Simulation summary

formula  symmetry  case  theory  lattice strain perpendicular to the (0001) planes [%]
rhombohedral Al1 As3 Ga4 P2  #160  +3% biaxial strain in the (0001) plane  HSE06  -1.246